Simulation summary

We ran DFT-PBEsol on La$_2$AlInO$_6$ [R$\bar{3}$, #148] and found that its highest zone-center phonon frequency of the computed cell is 686.0 cm^-1.